With r2SCAN+rVV10, we obtain for the reaction C2H2N3* + H2O → triazole + OH* at a full inhibitor layer of 1,2,4-triazole (bound by triazole + OH* → C2H2N3* + H2O; 3.4 per nm²) on a-SiO2 with a surface OH coverage of 4.1 per nm² (surface cell area 1.45 nm²) (remark: one patch of a glass that a learned potential made; the slab has a lower form) a H–N separation at the saddle point for the bond that forms of 1.20 Å, an O–Si separation at the saddle point for the bond that forms of 1.78 Å, a d_TS(O–H) of the bond cleaved in the reaction of 1.27 Å, a d_TS(N–Si) of the bond cleaved in the reaction of 1.87 Å, a TS imaginary frequency (lower bound) of 805 cm^-1 and a ZPE correction to the transition-state energy, relative to the separated reactants of 0.02 eV.